Calculated properties

Task: estimate the r²SCAN on r²SCAN+rVV10 geometries result for a surface Mo atom (bonded to 10 Mo, and to Cl of the adsorbate; level with the adsorbate-free surface's top heavy atom; one of 8 alike) beside reacted WCl5 (split into ClW (on Mo) and 4 × Cl (on Mo)) on bare Mo(110) surface (surface concentration Γ = 0.89 nm⁻²) (remark: other products may be lower).
Answer: ground-state Bader charge of Mo 0.15 e, Bader charge on Mo in the core-hole state, including the charge of the hole -0.28 e and range of initial-state Mo 3d5/2 core-level shifts among like atoms (max − min) 0.23 eV